First-principles data

crystal & space group & system & theory & remark & calculated band gap [eV] & experiment \\
\hline
Zn2HgAsI3 & Pm & - & DD-r²SCANH & - & 2.18 & - \\
AgZnInSe3 & Cm & on the lattice of AgCdInSe3 & HISS+SOC & - & 1.14 & - \\
monoclinic Pb$_3$S$_2$Se & C2/c & biaxially strained by -0.8% in the (001) plane & DFT (PBEsol) & doubtful: the gap is so narrow that the bands may be crossed or inverted & 0.06 & - \\
rhombohedral FeLiO$_6$SnZr & R3 & - & GW (G0W0@r²SCAN) & not the ground state & 3.49 & - \\
trigonal AsBInP & P3m1 & - & r2SCAN meta-GGA & - & 0.19 & - \\
CuInSe2 & P-4m2 & +3% biaxial strain in the (001) plane, other dimensions held & r2SCAN meta-GGA & - & 0.00 & unstrained CuInSe2 (phase not stated): band gap = 1.04 eV (bulk) \\
tetragonal K$_2$AlF$_5$ (potassium pentafluoroaluminate) & P4/mmm & - & HSE06 hybrid DFT & - & 8.50 & - \\
hexagonal CaGeZn & P6$_3$/mmc & - & AM05 & - & 0.00 & - \\
trigonal FLi$_2$O$_2$Rh & P$\bar{3}$m1 & - & HSE06 hybrid DFT & - & 3.75 & - \\
tetragonal AuPd$_2$V & P4/mmm & +1.5% strain along the [100] axis, no transverse cell relaxation & TM & - & 0.00 & - \\
orthorhombic CuIr$_2$Zn$_3$ & Cmmm & cell parameters taken from Ir$_2$AuZn$_3$ & HSE06 hybrid DFT & - & 0.00 & - \\
tetragonal Au$_2$Cs$_3$I & P4/mmm & - & vdW-DF3-opt1 & - & 1.66 & - \\
monoclinic Ga$_2$HgS$_2$Se$_2$ & C2 & - & DFT (PBEsol) & - & 1.17 & - \\
In2BP3 & I-4m2 & - & HSE06@PBE & - & 1.00 & - \\
trigonal AgAu$_2$In$_2$ & P$\bar{3}$m1 & - & mBEEF & - & 0.00 & - \\
orthorhombic CHfN$_2$Ti$_2$ & Imm2 & - & DFT (PBEsol) & - & 0.00 & - \\
hexagonal AlInSc$_4$ & P$\bar{6}$m2 & - & r2SCAN meta-GGA & - & 0.00 & - \\
cubic Cu$_4$MgSn & F$\bar{4}$3m & - & DFT-LDA & - & 0.00 & - \\
trigonal Al$_2$C$_2$Ca & P$\bar{3}$m1 & at 8 gigapascals & M06-SX & - & 1.77 & - \\
rhombohedral ZrP (zirconium monophosphide) & R3m & - & HSE06 hybrid DFT & - & 0.00 & - \\
CsAlF4 & P4/mmm & - & HSE06 hybrid DFT & - & 9.41 & - \\
tetragonal AlAsGa$_2$P$_2$ & I$\bar{4}$m2 & at 1 gigapascals & r2SCAN meta-GGA & - & 1.75 & - \\
magnesium aluminum oxide spinel & - & +2.4% strain along the [111] axis, no transverse cell relaxation & LMBJ & - & 7.39 & - \\
tetragonal RhW$_4$ & I4/mmm & - & r²SCAN+SOC & - & 0.00 & - \\